Simulation summary

We ran LDA on a (010)-oriented surface of B4NP2As (No. 8) (7.6-Å-thick slab) (remark: doubtful: it includes the strain energy of another functional's geometry) and found that its surface formation energy is 0.60 J m⁻².

We ran PET-OMat-S (machine-learned potential) on Rb2MgZn2Se4 (No. 12) and found that its E_f is -1.01 eV/atom.

We ran HISS on a (001)-oriented surface of NaCdAs (No. 62) (8.0-Å-thick slab) (remark: doubtful: it includes the strain energy of another functional's geometry) and found that its surface formation energy is 0.49 J m⁻².

We ran HSE06 on fluorine incorporated on the oxygen sublattice (F_O) (site 1 of 2) in LaFeAl2O6 (No. 146) (x_F = 16.7%) (remark: not the ground state) and found that its calculated HOMO-LUMO gap is 3.578 eV, its M_tot per cell is 4 Bohr magnetons and its largest single-site spin moment (m_max) is 3.531 Bohr magnetons.

When Al3GaPAs2Sb (No. 1) is calculated with optB88-vdW, the atomic volume is 24.8 Å^3/atom.

We ran r²SCAN+rVV10 on a neutral palladium-site vacancy (V_Pd) (5-fold site) in BaPd2GeAs (No. 139) (30-atom supercell) and found that its DOS within ~0.4 eV of EF is 0.406 states/eV per atom.

We ran HSE06 on antimony incorporated on the phosphorus sublattice (Sb_P) (site 3 of 3) in Al7P3As4 (No. 8) (x_Sb = 16.7%) and found that its calculated largest energy gap near the Fermi level is 1.929 eV and its calculated HOMO-LUMO gap is 1.929 eV.

We ran PET-OMat-S (machine-learned potential) on VTaO4 (No. 14) and found that its frequency of the lowest Γ-point optical mode (negative values denote imaginary frequencies) is 68.70 1/cm.

We ran mBEEF on alpha-molybdenum diboride and found that its DOS within ~0.4 eV of EF is 0.475 states/eV per atom.

When a (001)-oriented surface of Au3CuIn (No. 59) (15.6-Å-thick slab) is calculated with HISS, the DOS within ~0.2 eV of EF is 0.334 states/eV per atom.

When palladium incorporated on the rhodium sublattice (Pd_Rh) in AgRhF4 (No. 65) (x_Pd = 25%) is calculated with r²SCAN+rVV10 (remark: doubtful), the M_tot per cell is 1 Bohr magnetons.

When a (110)-oriented surface of MgSc3In2 (No. 123) (5.0-Å-thick slab) is calculated with r²SCAN, the surface formation energy is 1.11 J m⁻².

When a neutral copper interstitial (Cu_i) in SrCu2Al3 (No. 63) (24-atom supercell) is calculated with optB88-vdW, the DOS within ~0.4 eV of EF is 0.240 states/eV per atom.

We ran LDA on a neutral selenium-site vacancy (V_Se) in Y8CSe3S4 (No. 166) (32-atom supercell, referenced to the pure elements) (remark: doubtful: it includes the strain energy of another functional's geometry) and found that its defect formation enthalpy ΔHf is 4.26 eV.

We ran r²SCAN on Au3AgSn3 (No. 148) and found that its atomic volume is 23.6 Å^3/atom.

When a (010)-oriented surface of TiMo (No. 59) (11.0-Å-thick slab) is calculated with WC (remark: doubtful: it includes the strain energy of another functional's geometry), the surface formation energy is 2.91 J m⁻².

We ran HSE06 on iridium incorporated on the strontium sublattice (Ir_Sr) in tetragonal strontium hafnium oxide (No. 140) (1/6 substitution) (remark: doubtful: it includes the strain energy of another functional's geometry) and found that its energy of substitution is 10.44 eV.

When Nb6Si3S3Te2Se (No. 157) is calculated with HSEsol (remark: doubtful: it includes the strain energy of another functional's geometry), the alloy formation enthalpy from the P3m1 parent compounds Nb2SiSTe and Nb2SiSSe is -0.034 meV per atom.

When BaZn2Bi2 (I4/mmm) is calculated with PET-OMat-S (machine-learned potential), the E_f is -0.37 eV/atom.

We ran rVV10+U on Ba3UAgS6 (No. 167) and found that its largest single-site spin moment (m_max) is 1.317 Bohr magnetons.

When a (010)-oriented surface of Y7Pt2Se2 (No. 44) (15.1-Å-thick slab) is calculated with optB88-vdW, the DOS within ~0.2 eV of EF is 1.018 states/eV per atom.

When ScGa2AlO6 (No. 15) is calculated with LDA (remark: doubtful: it includes the strain energy of another functional's geometry), the E_f is -2.84 eV/atom.

When a neutral silicon interstitial (Si_i) in Zn2SnSiAs4 (No. 121) (32-atom supercell) is calculated with r²SCAN+rVV10 (remark: doubtful: the cell, or its vacuum, may be too small for this result), the calculated HOMO-LUMO gap is 0.000 eV.

We ran HSE06 on Au substituting for Ni in RhNiP (P4/nmm) (1 in 8) and found that its DOS within ~0.4 eV of EF is 0.166 states/eV per atom.

We ran PET-OMat-S (machine-learned potential) on the neutral boron interstitial (B_i) in V2Pt3 (No. 139) (supercell of 25 atoms, under platinum-rich conditions) and found that its defect formation enthalpy ΔHf is 1.11 eV.

When the (010) surface of Sn6AsTe3S2 (C2/m) (6.4 Å film) is calculated with r²SCAN, the DOS within ~0.2 eV of EF is 0.250 states/eV per atom.

We ran SCAN+rVV10 on F substituting for Cl in K3YCl6 (R-3) (1 in 18) (remark: doubtful: it includes the strain energy of another functional's geometry) and found that its energy of substitution is -1.95 eV.

We ran r²SCAN on a neutral Mg vacancy in BaMgCu (P4/nmm) (24-atom cell) and found that its average outward breathing displacement of the defect's nearest neighbours is 0.028 angstrom and its maximum host-atom displacement is 0.184 angstrom.

When HfTiSnS6 (Cm) is calculated with TASK, the calculated minimum direct band gap is 1.250 eV.

When a (010)-oriented surface of Ag5Cu4 (No. 42) (11.8-Å-thick slab) is calculated with HSE06, the calculated energy gap is 0.00 eV.

We ran TM on potassium incorporated on the strontium sublattice (K_Sr) in SrCa2YPt (No. 10) (1/6 substitution) and found that its DOS within ~0.4 eV of EF is 0.783 states/eV per atom.

When gallium incorporated on the germanium sublattice (Ga_Ge) (site 1 of 2) in SnGeO4 (No. 47) (1/8 substitution) is calculated with r²SCAN, the calculated largest energy gap near the Fermi level is 1.701 eV and the calculated HOMO-LUMO gap is 0.000 eV.